| Formula | Space group | Method | Remark | Highest Γ-point phonon frequency [cm-1] |
|---|---|---|---|---|
| V7Ru | I4/mmm | DFT-PBEsol | without LO-TO splitting | 307 |
| RaCd2As2 | P-3m1 | PET-MAD-S 1.6 (machine-learned potential) | without LO-TO splitting | 154 |
| magnesium hafnium arsenide (MgHfAs2) | R-3m | DFT-PBEsol | without LO-TO splitting | 228 |
| NbPd3Zn2 intermetallic | P4/mmm | DFT-PBEsol | without LO-TO splitting | 219 |
| niobium gallium germanide (Nb4GaGe) | P4/mcc | PET-OMAD-S (machine-learned potential) | without LO-TO splitting | 286 |
| cadmium mercury zinc telluride (CdHg3ZnTe5) | Imm2 | DFT-PBEsol | without LO-TO splitting | 171 |
| Mg3La4Co2 intermetallic | P2/m | DFT-PBEsol | without LO-TO splitting | 239 |
| Ba2Sr3Ca4 intermetallic | C2/m | DFT-PBEsol | without LO-TO splitting | 131 |
| palladium platinum germanide (PdPtGe) | P4/nmm | PET-OMAD-S (machine-learned potential) | without LO-TO splitting | 277 |
| tristrontium aluminate (Sr3Al2O6) | I4/mmm | rigid-ion Morse (force field) | without LO-TO splitting | 746 |
| Sb4S2SeTe3 | Cm | PET-OMAD-S+D3(BJ) (machine-learned potential) | without LO-TO splitting | 225 |
| calcium magnesium oxide (Ca2MgO3) | P-3m1 | MACE-MPA-0 (machine-learned potential) | without LO-TO splitting | 545 |
| ScAgGa intermetallic | Immm | SevenNet-0 (machine-learned potential) | without LO-TO splitting | 223 |
| WRu2Ga intermetallic | P4/mmm | PET-OMAD-S (machine-learned potential) | without LO-TO splitting | 231 |
| In2TeSe | R-3m | DFT-PBEsol | without LO-TO splitting | 123 |
| Ag5F4Br | I4/m | PET-MAD-S 1.6 (machine-learned potential) | without LO-TO splitting | 281 |